Calculated properties

HSE06 predicts that a (110) film of TiRhAs (about 8 Å thick (on the ordered crystal's own axes), with P for the outermost As) has a calculated smallest direct gap of 0.559 eV.
HISS predicts that Sn_Zr (next to 3 S and 3 Se) in a sheet of Zr2TiS3Se3 (1-in-6 replacement) has an EA of 5.6 eV.
r2SCAN gives the Pd5Sn (100) surface [C2/m, No. 12] (thickness t = 16.5 Å) a density of states N(E) averaged over approximately E_F ± 0.2 eV of 0.686 states/eV per atom.
PBEsol predicts that Sb substituting for Te (site 3 of 7) in CdHg4Zn2Te7 [Imm2] (1 in 14) has a substitution energy of 1.1 eV.
r2SCAN+SOC gives the Bi2AsS (11-20) surface [R-3m, No. 166] (thickness t = 6.0 Å) a vacuum work function of 4.4 eV.
PBEsol gives BaAl2S2Se2 [Cccm, No. 66] a modulus of rigidity (Hill average) of 19.29 GPa, a VRH Young's modulus of 48.62 GPa and a Poisson's ratio (Hill) of 0.260.
PET-MAD-S 1.6 (machine-learned potential) predicts that the PdAgSn4 (101) surface [P4/mmm, No. 123] (thickness t = 7.6 Å) has a surface energy per unit area of 0.6 J/m^2.
r2SCAN predicts that the (101) surface of Ti3TaMn2 [P4/mmm] (11.3 Å film) has a surface energy per unit area of 1.9 J/m^2.
PBEsol predicts that V_Ti (q = 0) (next to 10 Al and 2 Ti) in Ti2PtAl3 [Imma, No. 74] (24-site supercell) has a density of states N(E) averaged over approximately E_F ± 0.4 eV of 0.650 states/eV per atom.
Measurements on CdSe (F-43m) find a band gap of 1.7 eV (zincblende, 300 K). LDA predicts that zinc-blende cadmium(II) selenide [F-43m, No. 216] has a calculated smallest direct gap of 0.247 eV.
r2SCAN+SOC predicts that the TiRu6Al5 (010) surface [Cmmm, No. 65] (thickness t = 6.3 Å) has a calculated band-gap energy of 0.0 eV.
PBEsol predicts that the PdAl2 (110) surface [Fm-3m, No. 225] (thickness t = 6.2 Å) (remark: doubtful) has a density of states N(E) averaged over approximately E_F ± 0.2 eV of 0.630 states/eV per atom.
OFR2 predicts that La4RuGa2 [P1, No. 1] has a density of states N(E) averaged over approximately E_F ± 0.4 eV of 0.854 states/eV per atom.
HSEsol predicts that the NbSn2 (100) surface [I4/mmm, No. 139] (thickness t = 3.6 Å) has a vacuum work function of 4.4 eV.
HSE06 predicts that the Pb2CdTe3 (001) surface [Immm, No. 71] (thickness t = 13.2 Å) has a calculated smallest direct gap of 1.119 eV.
r2SCAN predicts that the NaMnSi2O6 (001) surface [C2/c, No. 15] (thickness t = 10.4 Å) has a vacuum work function of 6.4 eV.
PBEsol predicts that Cu substituting for Ni (site 2 of 3) in PtNi3Ge4 [Pm] (16.7% Cu) has a density of states N(E) averaged over approximately E_F ± 0.4 eV of 0.333 states/eV per atom.
MACE-MPA-0 (machine-learned potential) gives KRbCo4Se4 [Cmmm, No. 65] a modulus of rigidity (Hill average) of 18.54 GPa, a VRH Young's modulus of 47.00 GPa, an ω_max(Γ) of the simulation cell of 221.1 cm⁻¹, a ΔE_mix vs. I4/mmm RbCo2Se2 and I4/mmm KCo2Se2 of 1.777 meV/atom, a Poisson's ratio (Hill) of 0.267 and a longitudinal sound velocity v_l (polycrystalline) of 3.301 km s⁻¹.
r2SCAN predicts that the BaSr2CrF8 (110) surface [P-1, No. 2] (thickness t = 3.5 Å) has a magnetization M of 0.3 μB per atom.
r2SCAN predicts that Ge substituting for Al (next to 2 Ag and 10 Al) in Ag5Al6 [C2/m] (1 in 18) has a length of lattice vector a of 9.299 angstrom, a lattice parameter b of 2.881 angstrom, a unit cell dimension c of 13.54 angstrom, a mean dopant–neighbour distance over the 12 closest atoms of 2.879 angstrom and a change in average atomic volume of 0.393 %.
HSE06 gives MoAl4 [Cm, No. 8] (remark: doubtful: the cell isn't fully relaxed) a density of states N(E) averaged over approximately E_F ± 0.4 eV of 0.253 states/eV per atom.
PBEsol predicts that Sn_In in LiInSi2O6 [C2/c, No. 15] (1-in-4 replacement) has a substitution energy of 1.6 eV.
PET-OMat-S (machine-learned potential) predicts that V2MoFe [Pmma, No. 51] has a V/N of 13 Å^3/atom.
HSE06+D3(BJ) predicts that As substituting for Se (site 6 of 6) in HfTiSSe3 [P3m1] (1 in 18) has a density of states N(E) averaged over approximately E_F ± 0.4 eV of 0.143 states/eV per atom.